DFT results

Formula & Space group & System & Method & Remark & Result \\
\hline
tungsten & Im$\bar{3}$m, #229 & ordered alloy with Y substituting for 1 of 16 W atoms, neutral W15Y cell of symmetry Pm-3m, in tension along [100], other stresses relaxed & PBEsol & - & σ$_{true}$ (tension, ε = 1%) 3.67 GPa; σ$_{true}$ (tension, ε = 2.5%) 8.82 GPa; σ$_{true}$ (tension, ε = 5%) 16.2 GPa; σ$_{true}$ (tension, ε = 7.5%) 21.5 GPa; σ$_{true}$ (tension, ε = 10%) 24.9 GPa; σ$_{true}$ (tension, ε = 12.5%) 26.4 GPa \\
a Ga dangling bond (backed by three N) near the interface of SiO2 on the polar faces of Al0.25Ga0.75N & - & 0.6 Å into the Al0.25Ga0.75N from interface 1, the metal face, (0001), of Al0.25Ga0.75N against SiO2, total charge 0, reaction: among the atoms of Ga-H + HF, a step that breaks Ga-H and F-H and forms Al-F and H-H & r2SCAN & one path at one site in one model; an end point may not be fully relaxed; the path dips below its start; not checked against measurements & E$_{IS}$ − [E(neutral passivated site) + E(HF, gas)] -0.69 eV \\
bare AlN(10-10) & - & F atom (in F4Mo; bonded to Mo, and to Al of the surface; F-Mo 2.17 Å, F-surface Al 1.79 Å; one of 2 alike) of reacted MoF6 (split into F4Mo (on Al and N) and 2 × F (on Al)), coverage 1.08 per nm² & PBEsol ΔSCF on r2SCAN+rVV10 geometries & not checked against measurements; other products may be lower; less sure, as electrons probably drifted into a level that the hole pulls down & F 1s core-electron binding energy shift (ΔCEBE) relative to F bound to Mo in an isolated MoF$_6$ molecule -2.43 eV \\
wurtzite GaN & P63mc & P on N's site next to a vacancy of N, charge -1, Cs symmetry & HSE06 at r2SCAN's lattice & - & ⟨d(P–Ga)⟩ over 4 Ga neighbors of the defect P 2.251 Å \\
β-silicon nitride & - & vanadium at the silicon position, charge -1, spin 1, about Cs symmetry, nucleus: Si with 4 N at 1.68 to 1.74 Å, 3.07 Å from the atom with the most spin & DD-PBE0 on HSE06 geometries & - & spin-up minus spin-down electron count in the atom's Voronoi cell 0.006 electrons \\
an N vacancy near the interface of SiO2 on GaN(1-100) & - & 6.2 Å into the GaN from interface 1, at a site bonded to 4 Ga & HSE06 & one site in one model; this method missed its lab check & vertical charge transition level above the GaN VBM (charge 0 → -1) 3.77 eV; reorganization energy in the final charge state, q = 0 → -1 0.69 eV; vertical charge transition level above the GaN VBM (charge -1 → 0) 2.32 eV; reorganization energy in the final charge state, q = -1 → 0 0.75 eV; total mass-weighted displacement, 0/-1 3.2 amu^½ Å \\
cation-deficient rocksalt ZnO with 4.17% Ga and 2.08% compensating vacancies on the cation sublattice & - & stress-free, one quasi-random Zn45Ga2O48 cell & r2SCAN & - & a lattice parameter 4.262 Å \\
O-vacancy defect near the SiO$_2$/Si$_{0.25}$Ge$_{0.75}$(001) interface, Si$_{0.25}$Ge$_{0.75}$ strain-free & - & 5.6 Å into the amorphous SiO2 from interface 2, at a site bonded to 2 Si & HSE06 & one site in one model; shallow levels aren't counted & stable charge state for E$_F$ from E$_V$ to E$_C$ in Si$_{0.25}$Ge$_{0.75}$ 0.00 e \\